When a surface Hf atom (bonded to 6 O, and to C of the adsorbate; 0.9 Å below the adsorbate-free surface's top heavy atom; one of 2 alike) beside the adsorbed product of the step CCTBA → CO* + C11H10Co2O5* (CCTBA dissociates at its Co-C bond) on clean ($\bar{1}$11) face of HfO$_{2}$ in the monoclinic phase (surface coverage 0.76 nm⁻²) is calculated with PBEsol ΔSCF on r2SCAN+rVV10 geometries (remark: its lab check passed, but had no case like this; the product may have lower forms; less sure, as electrons probably drifted into a level that the hole pulls down; less sure for a transition metal in a compound), the binding energy offset of the hafnium 4f7/2 photoemission peak from the substrate's own peak is -0.15 eV.